## orthorhombic Cu2CdGeS2Se2 in #42
HISS results
calculated smallest direct gap: 1.838 eV

## cubic CsK3AuCl3 in #221
SCAN+rVV10 results
calculated smallest direct gap: 4.459 eV

## orthorhombic Ca2CdO3 in #71
GW (G0W0@r²SCAN) results
calculated smallest direct gap: 4.158 eV

## orthorhombic CdSn2O5 in #63, fixed ZnSn2O5 cell
DD-r²SCANH+SOC results
calculated smallest direct gap: 3.984 eV

## ScGa2N3 in Imm2
SCAN0 results
calculated smallest direct gap: 4.715 eV

## tetragonal BaMn2Bi2 in #139, at p = 1 GPa
BEEF-vdW results
calculated smallest direct gap: 0.469 eV

## tetragonal Ba2ScAgO4 in #123
r²SCAN0 results
calculated smallest direct gap: 4.223 eV

## tetragonal SiGe9 in #119, under uniaxial strain of +1.6% in the [110] direction, other dimensions fixed
EV93 results
calculated smallest direct gap: 0.515 eV

## double perovskite strontium aluminum tantalate in #225
ωB97X results
calculated smallest direct gap: 10.42 eV

## orthorhombic GeSi3 in #63, biaxially strained by -1.5% in the (001) plane
evGW@r²SCAN results
calculated smallest direct gap: 0.970 eV

## rhombohedral WSTe in #160, at p = 4.5 GPa
HLE16 results
calculated smallest direct gap: 1.477 eV

## HgZnSe2 in R3m
M06-SX results
calculated smallest direct gap: 0.895 eV